* amorphous InGaZnO4, O atom (neighbours Ga at 1.83 Å (which has 4 O), Zn at 1.95 Å (4 O), In at 2.06 Å (5 O); 2.53 Å from the defect) at an O vacancy (charge 0; the missing O was bonded to 1 In and 2 Zn; nearest metals Zn at 1.9 Å, In at 1.9 Å, Zn at 2.3 Å, Ga at 2.8 Å and Ga at 3.0 Å), 1 eV broadening, energy scale calibrated to ZnO's measured peak: r²SCAN with a full core hole (remark: such values missed their lab check; a learned potential made the glass) onset energy of the oxygen K-edge NEXAFS spectrum at the 0.25 Mb level 531.48 eV, absorption-weighted mean photon energy ⟨E⟩ at the O K edge from 528 to 548 eV 538.38 eV, 1st peak energy in O K-XANES (of 4 peaks) 533.5 eV, O K-edge photoabsorption peak location (no. 2 of 4) 535.6 eV, position of the 3rd of 4 oxygen K-edge X-ray absorption peaks 538.1 eV, location of the 4th of 4 maxima in the O K-edge absorption cross-section 546.6 eV